Crystal	Theory	Remark	Result
a-(Al2O3)0.65(Na2O)0.35	r²SCAN+rVV10	a learned potential made the glass	density 2.662 g/cm³; Young's modulus 87.326 GPa; mean coordination of the cations 4.489; mean bond length 2.025 Å; formation energy -2.919 eV/atom
a-(Ga2O3)0.274(MgO)0.43(In2O3)0.207(SnO2)0.089	r²SCAN+rVV10	a learned potential made the glass	density 5.382 g/cm³; Young's modulus 116.734 GPa; mean coordination of the cations 5.048; mean bond length 2.027 Å; formation energy -2.140 eV/atom
amorphous Si55Sr23P22 oxide	r²SCAN+rVV10	a learned potential made the glass	density 2.910 g/cm³; Young's modulus 60.050 GPa; mean coordination of the cations 4.646; mean bond length 1.926 Å; formation energy -2.932 eV/atom
a-(In2O3)0.333(MgO)0.4(WO3)0.267	r²SCAN+rVV10	a learned potential made the glass	density 6.13 g/cm³
amorphous La53Zr40Te7 oxide	r²SCAN+rVV10	a learned potential made the glass	density 5.80 g/cm³
a-(ZrO2)0.71(Al2O3)0.29	r²SCAN+rVV10	a learned potential made the glass	density 4.638 g/cm³; Young's modulus 143.647 GPa; mean coordination of the cations 5.682; mean bond length 2.011 Å; formation energy -3.469 eV/atom
amorphous As39Ge30Se31	r²SCAN+rVV10	a learned potential made the glass	density 4.68 g/cm³
a-Si0.75Al0.25O0.77N0.74	r²SCAN+rVV10	a learned potential made the glass	density 2.842 g/cm³; Young's modulus 169.298 GPa; mean coordination of the cations 4.046; mean bond length 1.727 Å; formation energy -2.004 eV/atom
amorphous Si72B28 oxide	r²SCAN+rVV10	a learned potential made the glass	density 2.117 g/cm³; Young's modulus 51.808 GPa; mean coordination of the cations 3.714; mean bond length 1.562 Å; formation energy -2.855 eV/atom
a-(Ta2O5)0.667(SrO)0.333	r²SCAN+rVV10	a learned potential made the glass	density 7.076 g/cm³; Young's modulus 75.919 GPa; mean coordination of the cations 6.017; mean bond length 2.120 Å; formation energy -3.109 eV/atom
a-(In2O3)0.624(WO3)0.291(Al2O3)0.085	r²SCAN+rVV10	a learned potential made the glass	density 6.62 g/cm³
a-Ga11Ge19Te58Se12 (at.%)	r²SCAN+rVV10	a learned potential made the glass	density 5.263 g/cm³; Young's modulus 22.137 GPa; mean coordination 2.770; mean bond length 2.630 Å; formation energy -0.085 eV/atom
Zn$_{32.6}$Ga$_{14}$O$_{53.5}$ glass	r²SCAN+rVV10	a learned potential made the glass	density 5.394 g/cm³; Young's modulus 93.869 GPa; mean coordination of the cations 4.218; mean bond length 1.948 Å; formation energy -1.706 eV/atom
a-(HfO2)0.606(Ta2O5)0.143(SiO2)0.251	r²SCAN+rVV10	a learned potential made the glass	density 7.29 g/cm³
amorphous Zr79Nb21	r2SCAN meta-GGA	a learned potential made the glass	density 6.835 g/cm³; mean coordination 12.345; mean bond length 3.165 Å; formation energy 0.146 eV/atom
amorphous As36Ga19Se45	r²SCAN+rVV10	a learned potential made the glass	density 4.673 g/cm³; Young's modulus 26.199 GPa; mean coordination 2.930; mean bond length 2.449 Å; formation energy -0.253 eV/atom
a-As18Sb29Te53 (at.%)	r²SCAN+rVV10	a learned potential made the glass	density 5.800 g/cm³; Young's modulus 23.774 GPa; mean coordination 2.633; mean bond length 2.807 Å; formation energy 0.041 eV/atom
a-Al0.62Si0.38O1.01N0.45	a learned potential	-	density 2.846 g/cm³; number density 84.599 atoms/nm³; mean coordination of the cations 4.188
amorphous Hf83Pb12Si5 oxide	r²SCAN+rVV10	a learned potential made the glass	density 8.893 g/cm³; Young's modulus 128.551 GPa; mean coordination of the cations 6.090; mean bond length 2.135 Å; formation energy -3.474 eV/atom
a-(SiO2)0.715(ZrO2)0.249(B2O3)0.036	r²SCAN+rVV10	a learned potential made the glass; the cells have voids	density 2.80 g/cm³
a-Mo44Ti10W6B40 (at.%)	r2SCAN meta-GGA	a learned potential made the glass	density 8.62 g/cm³
amorphous Ge36Si5Se59	r²SCAN+rVV10	a learned potential made the glass	density 4.378 g/cm³; Young's modulus 20.859 GPa; mean coordination 2.783; mean bond length 2.416 Å; formation energy -0.199 eV/atom
a-Al0.76Ba0.12Sr0.12O0.82N0.37	r²SCAN+rVV10	a learned potential made the glass	density 3.689 g/cm³; Young's modulus 118.628 GPa; mean coordination of the cations 4.736; mean bond length 2.135 Å; formation energy -2.595 eV/atom
a-As38Te26Se36 (at.%)	r²SCAN+rVV10	a learned potential made the glass	density 4.83 g/cm³